DFT results

According to r2SCAN+rVV10, ThIBr in #11 has a heat of formation of -1.4 eV per atom.